- diffusion of the pair of substitutional P and a vacancy on Si sites along the (103)[010] symmetric tilt grain boundary in C11b MoSi2: DFT-r2SCAN (remark: not checked against measurements) segregation energy referenced to the identical defect in bulk MoSi₂ (negative values favor segregation) -1.46 eV